TiNiPdZn (I-4m2); r²SCAN; ρλ along the worst axis: 51.7 ×10⁻¹⁶ Ω m²
La2RhIr3Sb4 (P-4m2); r²SCAN; ρλ along the worst axis: 38.1 ×10⁻¹⁶ Ω m²
Ca2Pt3GaGe4 (P-4m2); r²SCAN; ρλ along the worst axis: 22.0 ×10⁻¹⁶ Ω m²
SrCa2InO (P4/mmm); r²SCAN+rVV10; ρλ along the worst axis: 98.9 ×10⁻¹⁶ Ω m²